Within r2SCAN+rVV10, Tl₂S (thallous sulfide) in P31m is found to have a net spin moment of 0.00 Bohr magnetons per atom. CaIrGeH in P4/nmm was studied in r²SCAN, where its average volume per atom equals 16.1 A^3/atom. NiPdSb2 in P-3m1 was studied in PBEsol, where its formation energy equals -0.38 eV atom⁻¹. Within r²SCAN, LiMnSb in F4̄3m is found to have a largest atomic magnetic moment of 4.31 Bohr magnetons, a volume magnetization μ0M of 0.00 T and a magnetic energy difference ΔE = E_other − EFM (lowest-energy other order) of -124 meV per magnetic atom. Cs₂GeCl₄ in Fmm2 was studied in DD-r2SCANH with spin-orbit coupling, where its DD-r2SCANH minimum direct gap minus fundamental gap equals 0.03 eV. Sr2Hg2U3O12 in P-3m1 was studied in HSE06, where its computed direct band gap equals 3.00 eV. LiMgCl₃ in C2/m was studied in r2SCAN+rVV10, where its net spin moment equals 0.00 Bohr magnetons per atom. Experimentally, SeO2 (selenolite, tetragonal, P42/mbc) has a density of 4.161 g/cm³ (299 K, X-ray diffraction). SeO₂ (selenium(IV) oxide) in P6₃/m was studied in r2SCAN+rVV10, where its calculated density equals 3.80 g/cm3 and its cohesive energy of the solid equals 3.51 eV atom⁻¹.